| Formula | Symmetry | Theory | Remark | ΔH$_f$ [eV/atom] |
|---|---|---|---|---|
| Na$_2$TiSe$_3$ (sodium titanium selenide) | Imm2 | r2SCAN | - | -1.24 |
| Ba3Al4O9 | R-3m | PBEsol | - | -2.88 |
| intermetallic Zr$_5$ScRu$_2$Pt$_4$ | I4mm | r2SCAN+D3(BJ)+SOC | - | -0.93 |
| Y$_4$AlGaN$_6$ (yttrium aluminum gallium nitride) | C2/m | r2SCAN+D3(BJ) | - | -1.45 |
| TaNb$_5$C$_3$ (tantalum niobium carbide) | Cm | AM05 | doubtful: it includes the strain energy of another functional's geometry | -0.58 |
| CaBiSbTiO$_6$ | R3 | PBEsol | - | -2.17 |
| IrCo3GeSi3 | R3 | PBEsol | - | -0.59 |
| Li2Sn2Se3 | C2/m | LDA | - | -0.76 |
| intermetallic TiRh$_2$Pd | P4/mmm | PET-OMAD-S (machine-learned potential) | - | -0.63 |
| PtNiSi (platinum nickel silicide) | P3m1 | AM05 | - | -0.60 |
| SrCaAu$_2$P$_2$ (strontium calcium gold phosphide) | Imm2 | HSE06 | doubtful: it includes the strain energy of another functional's geometry | -0.95 |
| SnGe₂SSeTe | Cm | PBEsol | - | -0.25 |
| Al$_3$GaPAsSb$_2$ | Amm2 | LDA | - | -0.25 |
| CsRb$_2$Au$_3$P$_2$ (cesium rubidium gold phosphide) | R-3m | PBEsol | - | -0.49 |
| Ta$_3$VC$_2$ (tantalum vanadium carbide) | Pm | LDA | doubtful: it includes the strain energy of another functional's geometry | -0.55 |
| V$_4$ZrS$_5$Se$_5$ | P3m1 | LDA | doubtful: it includes the strain energy of another functional's geometry | -0.92 |
| Ag$_3$Te$_2$ (silver telluride) | P-3m1 | HSE06 | - | -0.07 |
| Ca$_2$AgCuP$_2$ (calcium silver copper phosphide) | P-6m2 | r2SCAN | - | -0.89 |
| BaPdSiGe2 | I4mm | PET-OMat-S (machine-learned potential) | - | -0.52 |
| MgSiSb2 | Cm | PET-MAD-S 1.6 (machine-learned potential) | - | -0.08 |
| CdAlGaSe$_3$Te | P1 | PBEsol | - | -0.59 |
| Fe6SiGe2 | P-62m | OFR2 | doubtful: it includes the strain energy of another functional's geometry | -0.14 |
| Nb$_2$GaC (niobium gallium carbide) | R3m | HSE06 | - | -0.68 |
| ScAlSi (scandium aluminum silicide) | P-62m | PBEsol | - | -0.60 |
| NbZrC (niobium zirconium carbide) | P3m1 | PET-MAD-S 1.6 (machine-learned potential) | - | -0.67 |
| In$_2$Ga$_2$As$_3$Sb | R3m | LDA | doubtful: it includes the strain energy of another functional's geometry | -0.18 |
| BaIrTe (barium iridium telluride) | P-6m2 | optB86b-vdW | - | -0.67 |
| Mg$_2$Cu$_3$Sb (magnesium copper antimonide) | R-3m | r2SCAN | - | -0.07 |
| CuAg$_7$S$_4$ (copper silver sulfide) | Cm | HSE06+D3(BJ) | - | -0.08 |
| KAgAsCl$_6$ | C2 | WC | doubtful: it includes the strain energy of another functional's geometry | -0.88 |
| intermetallic LaAu$_2$Ga$_2$ | I4/mmm | LDA | - | -0.71 |
| SrRh$_2$GeP | I4mm | HSE06 | - | -1.02 |